Q: What does DFT-r2SCAN give for the fluorine-on-oxygen substitutional defect in amorphous indium-gallium-zinc oxide (In:Ga:Zn molar ratio of 4:1:1) (O site, original bond lengths Ga–O 1.98 Å, Zn–O 2.05 Å, In–O 2.11 and 2.21 Å, EF at the CBM, referenced to ½F2 and ½O2) (remark: a learned potential made the glass; not checked against measurements; one site in one model; may include the glass's own relaxation; in a larger cell the conduction band may take its electrons)?
A: The energy required to form the defect in charge state -1 is 0.60 eV.

Q: What does DFT-r2SCAN give for O on N's site in wurtzite InN [P63mc] (charge +1)?
A: The O off-site displacement Δr is 0.00 Å.

Q: What does rev-vdW-DF2 give for the reaction Ru(acac)3(g) + SiCl4(g) + 25/2 H2(g) → RuSi(s) + 15/2 C2H4(g) + 4 HCl(g) + 6 H2O(g) (acac: acetylacetonate) (remark: this method missed its lab check, putting depositions too far uphill)?
A: The electronic contribution to the reaction energy is 2.36 eV, the reaction free energy at 200 °C with each gas at 1 bar is -0.18 eV, the reaction free energy at 300 °C with each gas at 1 bar is -0.96 eV and the reaction free energy at 400 °C with each gas at 1 bar is -1.69 eV.

Q: What does DFT-r2SCAN give for ZrB2 [P6/mmm, #191] (AlB2-type, (10-10)[0001] shear, other stress components relaxed)?
A: The normal strain εn across the shear plane at γ = 21% is 3.5 %, the normal strain εn across the shear plane at γ = 24.5% is 4.9 %, the normal strain εn across the shear plane at γ = 26.2% is 6.3 % and the normal strain εn across the shear plane at γ = 27.1% is 7.0 %.

Q: What does HSE06 + transition-state theory with r²SCAN prefactors give for an O vacancy in amorphous In-Ga-Zn oxide (In:Ga:Zn = 1:3:6) (154-atom sample no. 6) (remark: a learned potential made the glass; not checked against measurements; corrected for the glass's own relaxation)?
A: The Ea of defect diffusion in charge state +2, 100–400 °C is 1.30 eV and the base-10 logarithm of the diffusivity prefactor D0 in cm²/s in the +2 charge state, 100–400 °C is -3.5.

Task: estimate the DFT (LDA) result for La-doped wurtzite AlN with La on 33.3% of cation sites ((0001) film, εxx = εyy = -3%, single SQS cell (Al32La16N48), single ferroelectric domain) (remark: not checked against measurements).
Answer: stiffness coefficient C11 222 GPa, stiffness coefficient C12 136 GPa, stiffness coefficient C13 108 GPa, stiffness coefficient C33 255 GPa and stiffness coefficient C44 38 GPa

Q: What does PBE0-D3(BJ)//ωB97X-D3(BJ) give for the gas-phase dissociative ionization e⁻ + GaMe2Ph → GaMePh⁺ + CH3 + 2 e⁻ (remark: not checked against measurements)?
A: The 0 K thermochemical limit for the reaction is 8.97 eV.

Task: estimate the r²SCAN on PBEsol geometries result for Ru interstitial at a prismatic ⟨a⟩ edge dislocation in Ru [P63/mmc, #194] (b = 1/3⟨11-20⟩, line direction [0001], slip plane (1-100), one defect per 8.5 Å of dislocation line) (remark: this method missed its lab check in other metals; may not be converged with the cell's size).
Answer: segregation energy to the dislocation, sign chosen so that positive means attraction 8.31 eV

Q: What does transition-state theory on HSE06-D3(BJ)//r²SCAN+rVV10 give for the reaction SiH4(g) → SiH3* + H* (dissociative adsorption; SiH3 goes to the Ge atom and H to the Ga atom) at the two atoms of one dimer (bare Ge and bare Ga) on clean Ge(001)-2×1 (2.56 nm² cell) (remark: r2SCAN+rVV10 missed its lab check on barriers)?
A: The log10 of the number of barrier crossings per second per free site from the gas at 1 Torr, 300 °C is -0.3, the log10 of the number of barrier crossings per second per free site from the gas at 1 Torr, 400 °C is 0.2, the log10 of the number of barrier crossings per second per free site from the gas at 1 Torr, 500 °C is 0.6, the log10 of the rate coefficient in s⁻¹ for crossing the barrier out of the adsorbed state at 300 °C is 5.3, the log10 of the rate coefficient in s⁻¹ for crossing the barrier out of the adsorbed state at 400 °C is 6.3 and the log10 of the rate coefficient in s⁻¹ for crossing the barrier out of the adsorbed state at 500 °C is 7.0.

Q: What does rev-vdW-DF2//r²SCAN+rVV10 give for the reaction Be (adatom) + Ga (top layer) → Be (top layer) + Ga (adatom) (an adatom's exchange into the top layer) on GaSb(110) clean surface (1.58 nm² surface cell) (remark: not checked against measurements)?
A: The energy of the products relative to the reactants is -0.74 eV.

Task: estimate the ωB97X-D3(BJ) result for gaseous GaMe3(C2H4)⁻ (doublet, anion of: (ethylene)trimethylgallium).
Answer: length of the shortest bond between central Ga and ligand C 2.030 Å, longest Ga(center)–C(ligand) distance 2.946 Å, C–Ga–C angle 111 deg, smallest C-Ga-C2H4 angle 100 degrees and largest C-Ga-C2H4 angle 123 degrees

Task: estimate the LAK on r²SCAN geometries result for 3.0×10²¹ cm⁻³ As-doped SiC (polytype 4H, P63mc, Si-site dopant fraction 6.25%) (neutral impurity under periodic boundary conditions, cubic-like (k) site surrounded by 4 C, site-symmetry group 3m, cell held at the undoped r2SCAN lattice, without spin-orbit coupling) (remark: not checked against measurements; another form is close in energy, and other methods may prefer it).
Answer: EF − E_CBM of the pure host at equal electron concentration with a homogeneous compensating background charge 0.541 eV

Q: What does rev-vdW-DF2//r²SCAN+rVV10 give for (2,4-dimethylpentadienyl)(ethylcyclopentadienyl)ruthenium adsorbed on a full inhibitor layer of trimethoxy(propyl)silane (bound by Si(nPr)(OMe)3 → SiC5H13O2* + CH3O*; 1.7 per nm²), less one molecule per cell, on bare TiN(100) (1.78 nm² cell) (remark: not checked against measurements; its electronic state is in doubt)?
A: The molecular adsorption energy, E(surface + molecule) − E(surface) − E(molecule) is -0.83 eV.

Task: estimate the HISS result for the (Sb_Si + Cl_i) complex in diamond cubic Si [Fd-3m, #227] (net spin moment: 0 μB for charge +2, 1 μB for charge +1) (remark: one charge is never the lowest (negative U); the pair isn't bound at some charges; this method missed its lab check).
Answer: (2+/+) level relative to the valence band maximum 0.94 eV and (2+/+) level's depth below the conduction band minimum 0.48 eV

Q: What does harmonic transition-state theory on rev-vdW-DF2 give for cleavage of hydrogen from surface-bound CH3CH2CHC, with CH3CHCHC and H both staying adsorbed, on Mo3Si(110) terminated by silicon (remark: this method missed its lab check on barriers)?
A: The lg(k_fwd/s⁻¹) at 200 °C is 3.2, the lg(k_fwd/s⁻¹) at 300 °C is 4.8, the lg(k_fwd/s⁻¹) at 400 °C is 6.0 and the log10(k_rev/s⁻¹) at 300 °C, per site at unit coverages is 6.6.

Task: estimate the DFT-PBEsol result for the band of the Si-H stretch of SiH bonded to three Ge (mixed with the Si-H stretch of SiH bonded to two Ge and Si; one mode per cell) at the reacting site before the step Si-H* + Hf(NMe2)4 → Si-Hf(NMe2)3* + HNMe2 on H/Si0.5Ge0.5(100)-(2×1) with two H per dimer (one on each atom) (cell area 1.2 nm²) (remark: not checked against measurements; one random arrangement of the alloy; rough, from few k-points).
Answer: infrared intensity per cell, sum of the two in-plane polarizations 0.0 km/mol

Q: What does vdW-DF2 give for SOCl2 adsorbate on a clean NiSi(010) substrate, space group Pnma (No. 62, standard setting), b shortest (coverage 0.89 per nm², reacted: split into SO (on Ni and Si) and 2 × Cl (on Si), 2 S-Cl bonds opened) (remark: not checked against measurements; the thin slab distorts; the surface is metastable, as it has a lower form; other products may be lower)?
A: The adsorption energy with surface reaction, referenced to the gas-phase molecule (exothermic negative) is -5.10 eV.

Q: What does TASK give for an O vacancy with added N near the interface of amorphous Al2O3 on bixbyite In2O3(001) (0.1 Å into the amorphous Al2O3 from interface 1) (remark: one site in one model; includes a wider rearrangement of the stack; the same calculation in HSE06 missed its lab check)?
A: The EV-referenced ε(+3/+2) of bixbyite In2O3 is 0.75 eV and the EV-referenced ε(+2/-1) of bixbyite In2O3 is 1.44 eV.

Task: estimate the r²SCAN+rVV10 result for methoxo(methyl)bis(methylcyclopentadienyl)hafnium adsorbed on a full inhibitor layer of acetic acid (bound by AcOH + NH2* → C2H3O2* + NH3; 4.3 per nm²), less one molecule per cell, on a-Si3N4 slab terminated by NH2 (4.3 nm⁻²) and NH (4.3 nm⁻²) (1.16 nm² supercell) (remark: one patch of a glass that a learned potential made; the slab has a lower form).
Answer: shortest H–O distance between the molecule and an inhibitor (H in the molecule, O in the inhibitor) 2.39 Å, z-position of the precursor Hf relative to the top heavy atom of the undisturbed layer 1.6 Å and Q_Bader(adsorbate) 0.02 e

Task: estimate the DFT-r2SCAN result for the perfect dislocation of pure screw character in SiC [F-43m, #216] (Burgers vector b = 1/2⟨110⟩, ξ = ⟨110⟩, lowest-energy core configuration among those tried, dipole supercell, d_core–core = 15 Å) (remark: not checked against measurements).
Answer: shortest Si-C bond length at the dislocation core 1.82 Å, d_max(Si–C) at the core 2.03 Å, d(C-C) at the dislocation core 1.72 Å and d(Si-Si) at the dislocation core 2.38 Å

Q: What does DFT-r2SCAN give for Mo on W's site in amorphous W2C (mean over sites) (remark: not checked against measurements; a learned potential made the glass)?
A: The ΔE_sub, reference: bulk Mo, bulk W is -0.31 eV.

Q: What does DFT-r2SCAN give for the Σ55 (756)[11-2] symmetric tilt grain boundary in fcc Rh (remark: this method missed its lab check)?
A: The interfacial energy of the grain boundary is 1.23 J/m² and the Vxs/A is 0.21 Å.

Task: estimate the r²SCAN+rVV10 result for one H2O molecule on free-standing graphene with a divacancy (remark: r2SCAN+rVV10 missed its lab check on the few such cases measured; bonds of the sheet break open; one such state, which may not be the lowest).
Answer: energy relative to the free gas (dissociated and chemisorbed) -4.76 eV

Task: estimate the r²SCAN+rVV10//rev-vdW-DF2 result for an adlayer of CH3C on Sc/Si-terminated ScSi(010) (axes c < a < b) (1.16 nm² cell) (remark: not checked against measurements).
Answer: ΔEf per adsorbate at 6.0 nm^-2 vs. CH4(g) and H2(g), mean 2.19 eV, ΔEf per adsorbate at 6.9 nm^-2 vs. CH4(g) and H2(g), mean 2.23 eV, ΔEf per adsorbate at 7.7 nm^-2 vs. CH4(g) and H2(g), mean 2.31 eV and ΔEf per adsorbate at 8.6 nm^-2 vs. CH4(g) and H2(g), mean 2.40 eV